r2SCAN+rVV10 gives the (011) surface plane of SrPb$_2$S$_3$ in No. 71 a specific surface energy of 0.56 J/m^2.
r2SCAN gives Sc$_2$Os in No. 139 a net magnetic moment μ of 0.00 μB/atom.
r2SCAN with independent particles and HSE06's gap gives enargite-type Cu$_3$PS$_4$ (gap: HSE06, wavelength: 589, thickness: 500) a polarization-dependent absorption edge shift of 0.17 eV, an optical absorption coefficient α at 589 nm of 0.00 per μm, a theoretical maximum solar cell efficiency for a film 500 nm thick of 13.2 % and an independent-particle electronic dielectric constant of 7.76.
r2SCAN+rVV10 gives the (011) surface plane of CaY$_3$MgInSe$_8$ in No. 26 a specific surface energy of 0.71 J/m^2.
r2SCAN+rVV10 predicts that the (010) surface plane of Nb$_3$W$_2$Si$_3$C in No. 12 has a WF of 4.80 eV.
PBEsol predicts that B$_3$AsO$_6$ in No. 15 has a ΔE$_f$ of -2.10 eV per atom.
r2SCAN gives K$_2$PbZnO$_4$ in No. 13 a crystallographic density D$_x$ of 6.06 g/cm³, an energy relative to competing phases of 41 meV atom⁻¹ and an E$_{coh}$ per atom of 3.59 eV per atom.
r2SCAN+rVV10 gives CsBa$_4$Si$_5$ in No. 63 a surface energy of the most stable facet and termination of 0.17 J/m^2 and a work function of the most stable termination of the lowest-energy surface of 1.26 eV.
r2SCAN predicts that Ni$_3$Ge$_2$ in No. 187 has a volume per atom of 12.8 A^3/atom.
r2SCAN predicts that V$_4$Au$_2$C$_2$N in No. 164 has a crystallographic density D$_x$ of 10.32 g/cm³, an energy relative to competing phases of 33 meV atom⁻¹, an E$_{coh}$ per atom of 5.69 eV per atom and a total DOS at the Fermi energy of 0.40 per eV per atom.
r2SCAN+U+rVV10 predicts that V$_2$O$_5$ in No. 129 has a K$_0$ of 68 GPa. Experiment gives V2O5 (Pmmn) a bulk modulus of 50 GPa.
r2SCAN predicts that NbSi$_2$N$_4$ in No. 194 has a calculated band gap of 0.43 eV.